Simulation summary

r2SCAN gives the (001) Pt2Cu surface (Pnma) (film thickness 8.1 Å) a surface energy γ of 1.82 J m-2.
PBEsol+DMFT gives CuCN2 (Cmcm) a highest long-lived on-site d-electron moment in the paramagnetic (PM) phase of 0.054 Bohr magnetons, a largest instantaneous d-shell magnetic moment of 0.582 Bohr magnetons and a quasi-particle mass in units of the bare band mass of 1.079.
HSE06 gives the Pb(Si) defect in beta-magnesium orthosilicate (site fraction 1/8) a unit-cell edge length a of 5.754 Å, a b of 11.59 Å, a c lattice constant of 8.322 Å, an average bond length at the dopant site (4 nearest neighbors) of 2.019 Å and an atomic volume change ΔΩ/Ω0 of 3.145 %.
PBEsol predicts that the Re(Hf) defect in hafnia (P42/nmc) (site fraction 1/16) (remark: doubtful: two programs disagree under PBEsol) has a substitution energy E_sub of 8.35 eV.
HSE06 predicts that the neutral Hg(Te) defect (site 1 of 6) in Cd5HgTe6 (P1) (calculated in a cell of 24 atoms) has an average outward breathing displacement of the defect's nearest neighbours of 0.077 Å and a maximum host-atom displacement of 0.283 Å.
r2SCAN predicts that SrCaMg4Ag8 (P4/mmm) has a DOS near EF (about ±0.4 eV) of 0.349 states/eV per atom and a mixing enthalpy with respect to I4/mmm CaMg2Ag4 and I4/mmm SrMg2Ag4 of 1.632 meV/atom.
HSEsol gives a free-standing 2D crystal of HfVSnS6 (Cm) (1L) a computed VBM–CBM gap of 1.10 eV.
r2SCAN predicts that the neutral V(As) defect (4-fold site) in CsMg2Cd2As3 (Pmmm) (32-atom cell, chemical potentials of the pure elements) has an energy of formation of 2.53 eV.
PBE0 predicts that stillwellite-type lead borophosphate has a computed largest Eg near the Fermi energy of 6.753 eV and a computed E_gap (HOMO-LUMO) of 6.753 eV.
PET-MAD-S 1.6 (machine-learned potential) gives Lu2AlGaC2 (Pm) a volume per atom of 15.0 Å³ per atom.
PET-OMat-S (machine-learned potential) predicts that Ta6V2Pd (Immm) has a shear sound speed (polycrystalline) of 1.823 km s⁻¹ and a Debye temperature from elastic constants of 238.8 K.
PBEsol predicts that the neutral S(i) defect in MgSnS2 (Pmmm) (calculated in a cell of 24 atoms) has a DOS near EF (about ±0.4 eV) of 0.029 states/eV per atom.